DFT results

formula & system & functional & remark & result \\
\hline
SiO2(101) (α-cristobalite, 4.9 single silanols/nm²) & band of the O-H stretch of weakly hydrogen-bonded OH bonded to Si (the lower in wavenumber of 2 such; one mode per cell) at the reacting site before the step O-HfI3* + H → O-HfI2* + HI (earlier: HfI4 binds at O-H and loses I as HI), 1.6 nm² cell & rev-vdW-DF2 & - & ⟨d⟩ of the stretching bonds 0.982 Å \\
clean Ru(0001) & band of the W-F stretch of F bonded to Ru and W (mixed with the skeletal bend at W bonded to five F and three Ru; the lower in wavenumber of 2 such; one mode per cell) at the reacting site after the step WF6 → WF5* + F*, 1.0 nm² cell & rev-vdW-DF2 & the product may have lower forms & ⟨d⟩ of the stretching bonds 2.040 Å \\
OH-terminated α-Al2O3(0001) with 15.3 bridging OH nm⁻² & band of the antisymmetric C-H stretch of CH3 bonded to Al (10 modes per cell) at the reacting site after the step O-SiMe3* + Al2Me6 → O-Al2Me5* + SiMe4 (earlier: SiMe3(NMe2) binds at O-H and loses NMe2 as HNMe2), 1.4 nm² cell & r2SCAN+rVV10 & the product may have lower forms & ⟨d⟩ of the stretching bonds 1.097 Å; axial component of the bond's Cartesian interatomic force constant 29.4 eV/Å² \\
otherwise hydrogen-terminated Si(110) surface & band of the Si-H stretch of SiH3 bonded to Si (the lower in wavenumber of 2 such; 2 modes per cell) at the reacting site after the step SiH3CH3(g) → SiH3* + CH3* (at two bonded surface atoms (bare Si and bare Si)), 1.3 nm² cell & r2SCAN+rVV10 & the product may have lower forms & ⟨d⟩ of the stretching bonds 1.487 Å; axial component of the bond's Cartesian interatomic force constant 16.4 eV/Å² \\
hydroxylated (001) surface of monoclinic HfO2 with 7.6 bridging OH groups per nm² & band of the Mo-O stretch of O bonded to Hf and Mo (one mode per cell) at the reacting site before the step O-H* + O-MoO2Cl* → (O)2MoO2* + HCl (earlier: MoO2Cl2 binds at O-H and loses Cl as HCl), 1.1 nm² cell & r2SCAN+rVV10 & - & ⟨d⟩ of the stretching bonds 1.749 Å; axial component of the bond's Cartesian interatomic force constant 35.1 eV/Å² \\